First-principles data

* CaMn2Sb2 in P-3m1, neutral Ca-on-Sb antisite, under -2.4% of biaxial strain in the (0001) plane (on the ordered crystal's own axes), 30-atom cell: r2SCAN meta-GGA net spin moment of the cell 0.634 μB, largest spin moment on one atom 4.046 μB
* trigonal MgZn$_3$O$_4$ in P3m1, Li-for-Zn substitution (site 2 of 3), 1-in-12 doping, with -2% equibiaxial strain parallel to (0001): PET-OMat-S+D3(BJ) (machine-learned potential) substitution energy 0.17 eV
* monoclinic W$_3$Ge$_2$Si$_4$ in C2/m, (010) surface plane, thickness t = 9.2 Å: DFT (PBE) (remark: doubtful: it includes the strain energy of another functional's geometry) surface energy 2.00 J/m2
* B2 ruthenium monosilicide, (110) surface plane, thickness t = 10.4 Å: DFT (PBE) density of states within about 0.2 eV of the Fermi level 0.358 states/eV per atom
* tetragonal Th$_2$Al in I4/mcm, (101) surface plane, thickness t = 13.5 Å: r2SCAN+SOC density of states within about 0.2 eV of the Fermi level 1.079 states/eV per atom
* trigonal HfMoCN in P3m1: DFT (PBE) density of states within about 0.2 eV of the Fermi level 0.354 states/eV per atom, mean Fermi velocity 3.584 10⁵ m/s
* hexagonal TaNbS$_2$Te$_2$ in P-6m2, neutral Nb vacancy, cell size N$_{atoms}$ = 24: DFT-LDA (remark: doubtful) density of states within about 0.4 eV of the Fermi level 0.600 states/eV per atom
* AuCuSn2 in Imm2, (010) surface, 5.3 Å film: DFT-LDA (remark: doubtful: it includes the strain energy of another functional's geometry) surface energy 1.41 J/m2
* monoclinic Li$_4$ZrTiO$_6$ in C2: MACE-MPA-0 (machine-learned potential) volume 9.7 Å³/atom
* orthorhombic PdNiGeSi in Pmc2$_1$, (010) surface plane, thickness t = 17.7 Å: DFT (PBE) calculated band gap 0.00 eV
* CuSnO2 in P4mm: PBE+D3(BJ) volume 15.0 Å³/atom
* tetragonal barium peroxide in I4/mmm, Lu-for-Ba substitution, site fraction 1/8: PBE0 (remark: doubtful) calculated widest gap near the Fermi level 3.739 eV
* monoclinic CoNiAl$_5$ in Cm, (010) surface plane, thickness t = 7.0 Å: MACE-MPA-0 (machine-learned potential) surface energy 1.24 J/m2
* monoclinic Na$_3$BiO$_4$ in P2/c, neutral Na vacancy (site 3 of 3), cell size N$_{atoms}$ = 32: DFT (PBEsol) net spin moment of the cell 1 μB, largest spin moment on one atom 0.390 μB
* orthorhombic MgAl$_3$ in Cmmm, Ga-for-Mg substitution, site fraction 1/8: DFT (PBEsol) lattice constant a 5.850 Å, lattice constant b 8.151 Å, lattice constant c 2.911 Å, mean distance from the doped site to its 12 nearest neighbours 2.884 Å, change in volume per atom -0.870 %
* cubic ruthenium (Ru) in Fm-3m, (311) surface plane, thickness t = 4.6 Å: optB88-vdW work function 4.96 eV; vs experiment: Ru (hexagonal close packed, P63/mmc): work function = 4.71 eV
* triclinic Ga$_2$Se$_2$S in P1, neutral S on the Se site (site 3 of 4), cell size N$_{atoms}$ = 30: HSEsol calculated widest gap near the Fermi level 1.977 eV, calculated gap between filled and empty levels 1.977 eV
* monoclinic zinc tungstate, (001) surface plane, thickness t = 5.0 Å: DFT (PBE) electron affinity 3.99 eV
* potassium bismuth sulfide (KBiS$_2$), (11-20) film, thickness ~10 Å, Na replacing the outermost K atoms: HSE06@PBE ionization energy 5.21 eV
* AlSb in P1, neutral Sb vacancy (site 5 of 5), 30-atom cell: DFT (PBE) density of states within about 0.4 eV of the Fermi level 0.418 states/eV per atom
* trigonal MgCdZnTe$_3$ in P3m1, (11-20) surface plane, thickness t = 4.5 Å: PBEsol+D3 electron affinity 3.14 eV
* BaPbSSe in R3m, neutral Pb interstitial, 28-atom cell: HSE06@PBE calculated gap between filled and empty levels 0.990 eV
* theta-Al2O3 in C2/m, (100) surface, 5.8 Å film: DFT-LDA (remark: doubtful: it includes the strain energy of another functional's geometry) surface energy 0.92 J/m2; vs experiment: Al2O3 (phase not stated): mean surface energy = 0.905 J/m² (polycrystal)
* Al2PAs in R3m, (11-20) surface, 13.9 Å film: DFT (PBEsol) electron affinity 4.62 eV